1. Cl at the (10-11)[1-210] symmetric tilt grain boundary in hcp Ru, substitutional at Ru site, 7.6 solute atoms/nm²: r²SCAN (remark: the solute changed the boundary's structure) closest Cl-Ru approach 2.22 Å, minimum Cl-Cl internuclear distance 2.70 Å, Bader charge of the Cl solute -0.50 e, expansion normal to the boundary relative to the clean boundary -0.03 Å